crystal	space group	system	theory	result
SrLaGaO4	I4mm	+1.5% biaxial strain in the (110) plane, other dimensions held	DFT (PBEsol)	⟨dNN⟩ 2.129 Å; distance from lanthanum to the closest atom in its first coordination shell 2.407 Å; longest center-to-vertex distance in the La coordination polyhedron 2.774 Å
BaAg2GeS4	I-42m	+3% biaxial strain in the (001) plane, other dimensions held	DFT (PBEsol)	⟨dNN⟩ 2.479 Å; distance from silver to the closest atom in its first coordination shell 2.629 Å; longest center-to-vertex distance in the Ag coordination polyhedron 2.629 Å
Cd2InAlO5	P63/mmc	on the lattice of Zn2InAlO5	DFT (r2SCAN)	⟨dNN⟩ 1.934 Å; mean Cd-site bond distance (CN = 4) 2.047 Å
LiAuO	I4/mmm	in the unit cell of LiAgO	DFT (PBE)	⟨dNN⟩ 1.984 Å; mean Au-site bond distance (CN = 2) 2.088 Å